Calculated properties

CoPt2Ni9 [P4/mmm], -1.6% uniaxial deformation along [100] by DFT-r2SCAN -> electronic DOS in a window of about ±0.4 eV centered on the Fermi energy 1.108 states/eV per atom, spin polarization around the Fermi energy -71.37 %, highest spin moment of any atom 2.044 μ_B, strain energy 1.520 meV atom⁻¹, σ_uniaxial (tensile > 0) -2.621 GPa
YMn2B2 [I4/mmm] by SCAN+rVV10 -> electronic DOS in a window of about ±0.2 eV centered on the Fermi energy 0.409 states/eV per atom, spin polarization around the Fermi energy -17.94 %, highest spin moment of any atom 2.285 μ_B
Na2Al2As3 [P2_1/c], (010) in-plane biaxial strain of -1.2% by vdW-DF2 -> calculated electronic band gap 1.3 eV
SnPd [Pnma] by PET-OMat-S (machine-learned potential) -> bulk modulus K 93 GPa
MnGa2S2Se2 [P1] by DFT-PBEsol -> enthalpy of formation -0.6 eV atom⁻¹
Gd3Cd7 [Cmmm] by DFT-PBEsol -> magnetization M 2.2 μB per atom
FeCoPI, two-dimensional (2D) nanosheet, ε_biax = +2% in plane by optB88-vdW -> electronic DOS in a window of about ±0.2 eV centered on the Fermi energy 0.815 states/eV per atom
MnCo2Al5 [I4/mmm] by DFT-PBEsol -> electronic DOS in a window of about ±0.2 eV centered on the Fermi energy 0.417 states/eV per atom, spin polarization around the Fermi energy 37.32 %, highest spin moment of any atom 2.127 μ_B
V6AlSn [R-3] by DFT-r2SCAN -> average volume per atom 14 Å^3/atom
VWIn [P3m1] by DFT-HSE06 (remark: doubtful: it includes the strain energy of another functional's geometry) -> enthalpy of formation 0.2 eV atom⁻¹
LaNi [Cmcm], (001) in-plane biaxial strain of +1% by DFT-r2SCAN -> average volume per atom 23 Å^3/atom
Si6CSn4Ge [P1], (010) in-plane biaxial strain of -1% by DFT-r2SCAN -> longest Sn–X distance (X = first-shell neighbor) 2.642 angstrom, ε⊥ (normal to the (010) plane) 0.521 %